DFT results

* Ru(tmm) adsorbed on Ru(10-15), tmm: trimethylenemethane: rev-vdW-DF2 (remark: this method missed its lab check) E$_{form}$ (ref. Ru(s), CH$_4$(g), H$_2$(g)) 2.38 eV